At the PET-OMat-S+D3(BJ) (machine-learned potential) level, KLi2As in No. 160 shows a Hill shear modulus of 12.09 GPa, an E_VRH of 30.45 GPa, a C11 of 71.75 GPa, a C12 of 6.92 GPa, a C13 of -0.72 GPa and a C33 of 43.05 GPa.

According to PET-MAD-S 1.6 (machine-learned potential), Ca3MgRh4N4 in No. 121 has a Hill shear modulus of 56.06 GPa, an E_VRH of 146.6 GPa, a highest Γ-point phonon frequency of the simulation cell of 816.5 cm⁻¹, an E_mix (ref. CaRhN and MgRhN, both P42/mmc) of -0.896 meV atom⁻¹, a ν_VRH of 0.307 and a polycrystalline P-wave velocity of 5.979 km/s.

According to PET-OMAD-S (machine-learned potential), ZrTiAu in No. 74 has a Hill shear modulus of 50.05 GPa, an E_VRH of 133.1 GPa, a ν_VRH of 0.330, a polycrystalline P-wave velocity of 4.400 km/s, a polycrystalline transverse sound velocity of 2.219 km/s and a θD from elastic constants of 281.1 K.

At the PET-MAD-S 1.6 (machine-learned potential) level, KCaYF6 in No. 174 shows a Hill shear modulus of 39.50 GPa, an E_VRH of 102.4 GPa, a ν_VRH of 0.296, a polycrystalline P-wave velocity of 5.877 km/s, a polycrystalline transverse sound velocity of 3.164 km/s and a θD from elastic constants of 445.1 K.

According to DFT-PBEsol, In2PSb in No. 156 has a Hill shear modulus of 22.97 GPa, an E_VRH of 59.98 GPa, a C11 of 82.75 GPa, a C12 of 39.25 GPa, a C13 of 29.24 GPa and a C33 of 102.8 GPa.

At the MACE-MPA-0 (machine-learned potential) level, Nb4B2SnSe in No. 187 shows a Hill shear modulus of 80.72 GPa, an E_VRH of 203.9 GPa, a C11 of 238.9 GPa, a C12 of 65.59 GPa, a C13 of 108.0 GPa and a C33 of 257.7 GPa.

According to DFT-PBEsol, Zn2Sn2P3Sb in No. 5 has a Hill shear modulus of 35.39 GPa, an E_VRH of 89.83 GPa, a ν_VRH of 0.269, a polycrystalline P-wave velocity of 4.734 km/s, a polycrystalline transverse sound velocity of 2.660 km/s and a θD from elastic constants of 304.7 K.

According to SevenNet-0 (machine-learned potential), K2ZnO2 in I4/mmm has a Hill shear modulus of 12.28 GPa, an E_VRH of 32.06 GPa, a C11 of 37.40 GPa, a C12 of 13.88 GPa, a C13 of 19.12 GPa and a C33 of 90.29 GPa.

At the DFT-PBEsol level, 3R-AgAlO2 (remark: doubtful: it relaxed to a cell whose proportions differ from the given one's by over 8%) shows a Hill shear modulus of 64.50 GPa, an E_VRH of 171.9 GPa and a ν_VRH of 0.333.

At the MACE-MPA-0 (machine-learned potential) level, Zr3AuN in No. 221 shows a Hill shear modulus of 58.08 GPa, an E_VRH of 153.2 GPa, a C11 of 237.7 GPa, a C12 of 93.08 GPa, a C44 of 50.15 GPa and a ν_VRH of 0.319.

At the SevenNet-l3i5 (machine-learned potential) level, Au2Cu3In in No. 187 shows a Hill shear modulus of 11.76 GPa, an E_VRH of 34.08 GPa, a C11 of 125.8 GPa, a C12 of 113.9 GPa, a C13 of 95.30 GPa and a C33 of 150.6 GPa.

At the PET-OMAD-S (machine-learned potential) level, Ta3AlC in Cmcm shows a Hill shear modulus of 96.54 GPa, an E_VRH of 248.3 GPa, a ν_VRH of 0.286, a polycrystalline P-wave velocity of 4.936 km/s, a polycrystalline transverse sound velocity of 2.704 km/s and a θD from elastic constants of 366.9 K.

According to SevenNet-0 (machine-learned potential), ZnNiSb2 in P-3m1 has a Hill shear modulus of 9.31 GPa, an E_VRH of 26.61 GPa, a C11 of 85.24 GPa, a C12 of 53.90 GPa, a C13 of 46.59 GPa and a C33 of 98.22 GPa.

At the DFT-r2SCAN level, YInTe2 in No. 38 shows a Hill shear modulus of 31.44 GPa, an E_VRH of 77.96 GPa, a ν_VRH of 0.240, a polycrystalline P-wave velocity of 3.746 km/s, a polycrystalline transverse sound velocity of 2.192 km/s and a θD from elastic constants of 235.2 K.

At the PET-OMAD-S (machine-learned potential) level, TaNbRu2 in No. 74 shows a Hill shear modulus of 56.32 GPa, an E_VRH of 157.0 GPa, a highest Γ-point phonon frequency of the simulation cell of 226.3 cm⁻¹, an E_mix (ref. TaRu and NbRu, both Cmmm) of 0.109 meV atom⁻¹, a ν_VRH of 0.394 and a polycrystalline P-wave velocity of 5.012 km/s.

At the SevenNet-l3i5 (machine-learned potential) level, V2MoCo9 in No. 164 shows a Hill shear modulus of 105.5 GPa, an E_VRH of 280.5 GPa, a highest Γ-point phonon frequency of the simulation cell of 309.5 cm⁻¹, an E_mix (ref. VCo3 and MoCo3, both Pm-3m) of 0.784 meV atom⁻¹, a ν_VRH of 0.329 and a polycrystalline P-wave velocity of 6.754 km/s.

At the SevenNet-l3i5 (machine-learned potential) level, MgFePt2 in No. 123 (remark: doubtful: it relaxed to a cell whose proportions differ from the given one's by over 8%) shows a Hill shear modulus of 58.12 GPa, an E_VRH of 159.5 GPa, a C11 of 317.8 GPa, a C12 of 143.5 GPa, a C13 of 161.7 GPa and a C33 of 305.7 GPa.

According to MACE-MPA-0 (machine-learned potential), GdCo2IrPt2 in No. 74 has a Hill shear modulus of 67.52 GPa, an E_VRH of 179.6 GPa, a highest Γ-point phonon frequency of the simulation cell of 227.0 cm⁻¹, an E_mix (ref. GdIr3Pt2 and GdCo3Pt2, both P6/mmm) of -3.115 meV atom⁻¹, a ν_VRH of 0.330 and a polycrystalline P-wave velocity of 4.318 km/s.

According to DFT-PBEsol, CaAuAs in P63mc has a Hill shear modulus of 33.24 GPa, an E_VRH of 85.08 GPa, a C11 of 161.1 GPa, a C12 of 87.95 GPa, a C13 of 28.41 GPa and a C33 of 63.13 GPa.

According to MACE-MPA-0 (machine-learned potential), CaSiTeO6 in No. 188 has a Hill shear modulus of 51.76 GPa, an E_VRH of 135.0 GPa, a C11 of 265.4 GPa, a C12 of 111.8 GPa, a C13 of 43.38 GPa and a C33 of 160.7 GPa.

At the PET-OMat-S (machine-learned potential) level, Pd4AuSn in C2 shows a Hill shear modulus of 33.41 GPa, an E_VRH of 93.00 GPa, a highest Γ-point phonon frequency of the simulation cell of 176.2 cm⁻¹, a ν_VRH of 0.392, a polycrystalline P-wave velocity of 3.897 km/s and a polycrystalline transverse sound velocity of 1.643 km/s.

According to SevenNet-0 (machine-learned potential), Sc4Au6CuPd in No. 107 has a Hill shear modulus of 24.64 GPa, an E_VRH of 69.04 GPa, a C11 of 148.7 GPa, a C12 of 88.71 GPa, a C13 of 101.6 GPa and a C33 of 167.8 GPa.

At the DFT-PBEsol level, zinc-blende SnC in No. 216 shows a Hill shear modulus of 87.99 GPa, an E_VRH of 216.8 GPa, a highest Γ-point phonon frequency of the simulation cell of 629.9 cm⁻¹, a ΔE_mix vs. Fd-3m C and Fd-3m Sn of 752.0 meV atom⁻¹, a ν_VRH of 0.232 and a polycrystalline P-wave velocity of 6.085 km/s.

According to PET-OMAD-S (machine-learned potential), MgAgZn4Al6 in C2/m has a Hill shear modulus of 27.46 GPa, an E_VRH of 73.04 GPa, a highest Γ-point phonon frequency of the simulation cell of 328.6 cm⁻¹, a ν_VRH of 0.330, a polycrystalline P-wave velocity of 4.740 km/s and a polycrystalline transverse sound velocity of 2.389 km/s.